DFT results

formula; symmetry; case; theory; remark; result
Mn₂AgSnSe₄; I4̄2m; -; revTPSS; -; "N(E) within ~0.2 eV of E_F 0.559 states/eV per atom; maximum local spin moment 4.123 μ_B"
FeMn; Pmma; -; DFT (LDA); doubtful; "N(E) within ~0.2 eV of E_F 1.188 states/eV per atom; Fermi velocity averaged over the Fermi surface 3.096 10⁵ m/s"
Rh₄CuAl₅; P4/mmm; +2.4% biaxial strain in the (001) plane; WC; doubtful; N(E) within ~0.2 eV of E_F 0.356 states/eV per atom
ordered Zn₀.₅Hg₀.₅S₀.₅Se₀.₅; P2/m; -; DFT (LDA); -; N(E) within ~0.2 eV of E_F 0.281 states/eV per atom
Mn3CoGa4; P4/mmm; -; rev-vdW-DF2+SOC; -; "N(E) within ~0.2 eV of E_F 0.471 states/eV per atom; maximum local spin moment 2.398 μ_B; maximum magnitude of the site-projected orbital moment 0.025 μ_B"
Mn2CuSnS4; I-42m; on the lattice of Mn2AgSnS4; vdW-DF-C09; -; "N(E) within ~0.2 eV of E_F 0.502 states/eV per atom; maximum local spin moment 3.993 μ_B"
ScPt₆Ag; P4/mmm; +1.6% biaxial strain in the (001) plane, other dimensions held; r²SCAN+SOC; -; "N(E) within ~0.2 eV of E_F 0.971 states/eV per atom; strain energy E_s 11.28 meV per atom; avg. in-plane stress (+ = tension) 6.867 GPa"
AuIn; Pnma; +1.2% uniaxial strain along [100]; r²SCAN+SOC; -; "N(E) within ~0.2 eV of E_F 0.288 states/eV per atom; strain energy E_s 0.631 meV per atom; axial stress under uniaxial loading (tensile positive) 0.657 GPa"
Mn₂MoN; R3m; +2% biaxial strain in the (11-20) plane, other dimensions held; DFT-PBEsol; -; "N(E) within ~0.2 eV of E_F 1.067 states/eV per atom; Fermi velocity averaged over the Fermi surface 2.476 10⁵ m/s; spin polarisation near the Fermi level -10.72 %; maximum local spin moment 1.326 μ_B; strain energy E_s 15.25 meV per atom; avg. in-plane stress (+ = tension) 10.82 GPa"
ordered Sn₀.₅Ge₂.₅Pb; Pmm2; -0.75% uniaxial strain along [001]; DFT-PBEsol; -; "N(E) within ~0.2 eV of E_F 0.141 states/eV per atom; strain energy E_s 0.299 meV per atom; axial stress under uniaxial loading (tensile positive) -0.333 GPa"
TaPt₆Sn; P4/mmm; -; TM; -; N(E) within ~0.2 eV of E_F 0.516 states/eV per atom
PtSn₄; Ccce; +1% uniaxial strain along [100], other dimensions held; DFT-HSE06; -; "N(E) within ~0.2 eV of E_F 0.237 states/eV per atom; strain energy E_s 1.045 meV per atom; axial stress under uniaxial loading (tensile positive) 1.428 GPa"